According to r²SCAN+rVV10 on r²SCAN geometries, decohesion at a (001) layer of boron atoms substituting for silicon in MoSi₂ [I4/mmm, tetragonal] (C11b structure, 2.44 B per nm² or 1 per 4 primitive cells of the plane, charge-neutral cell, cleaved between atomic planes 1.33 Å apart, Si-terminated on both sides) (remark: not checked against measurements) has a change in rigid work of separation per B atom relative to the pure crystal of -0.01 eV, a maximum traction under rigid separation (estimated at the r2SCAN peak-traction opening) of 36.5 GPa and a relative change in peak traction compared with the pure crystal, estimated at the r2SCAN peak opening of 0.4 %.
According to r2SCAN, decohesion at a (101̄0) layer of boron atoms substituting for nitrogen in TaN [P6̄m2, hexagonal] (WC prototype, B coverage 2.95 nm⁻², i.e. 1 B per 4 primitive in-plane cells, charge-neutral supercell, cut through an interplanar gap of 1.70 Å, one face N-terminated and the other Ta-terminated) (remark: not checked against measurements; r2SCAN probably overstates the clean faces' magnetism; the guest affects this cut only indirectly) has a change in rigid work of separation per B atom relative to the pure crystal of -1.65 eV, a σ_max of the rigid traction–separation curve of 52.0 GPa and a relative change in cohesive strength (peak traction) vs. the pure crystal of -17.3 %.